Calculated properties

* rhombohedral CuCr$_2$SnO$_6$ (R3): GGA-PBEsol V/N 10.3 Å3/atom